DFT results

## Rh<sub>3</sub>In<sub>5</sub>GaTe (space group Fmm2, no. 42), (331)-oriented surface
DFT (r2SCAN) results
surface energy: 1.03 J/m2